[r2SCAN+rVV10] Ca2SnP (Cmcm): states at the Fermi level = 0.23 per eV per atom
[DFT (r2SCAN)] monoclinic LaVN2 (C2): states at the Fermi level = 0.24 per eV per atom
[DFT (r2SCAN)] monoclinic Au2InAl (P2_1/m): states at the Fermi level = 0.25 per eV per atom
[DFT (r2SCAN)] tetragonal Cu4AgAu5 (P4/mmm): states at the Fermi level = 0.28 per eV per atom
[DFT (r2SCAN)] hexagonal HfZr6Bi2 (P-62m): states at the Fermi level = 0.56 per eV per atom
[DFT (r2SCAN)] tetragonal Pd5Sn7 (I4mm): states at the Fermi level = 0.32 per eV per atom
[DFT (r2SCAN)] orthorhombic Ta6Mo5Ga (Immm): states at the Fermi level = 0.57 per eV per atom
[DFT (r2SCAN)] tetragonal Ti5CoAs2 (I4/mcm): states at the Fermi level = 0.90 per eV per atom
[DFT (r2SCAN)] tetragonal SrCu4As3 (P4/mmm): states at the Fermi level = 0.31 per eV per atom
[r2SCAN+U] tetragonal Mg30MnAlO32 (P4/mmm): states at the Fermi level = 0.022 per eV per atom
[DFT (r2SCAN)] tetragonal TiNi6Cu (P4/mmm): states at the Fermi level = 0.79 per eV per atom
[r2SCAN+rVV10] monoclinic BaSn3Sb2 (C2/m): states at the Fermi level = 0.38 per eV per atom
[DFT (r2SCAN)] CaCu8Zn3 (P3m1): states at the Fermi level = 0.32 per eV per atom
[DFT (r2SCAN)] cubic ScMo2 (Fd-3m): states at the Fermi level = 1.01 per eV per atom
[DFT (r2SCAN)] tetragonal CaNi5Ge3 (P4/mbm): states at the Fermi level = 0.41 per eV per atom
[DFT (r2SCAN)] tetragonal VRh2Pt (P4/mmm): states at the Fermi level = 0.82 per eV per atom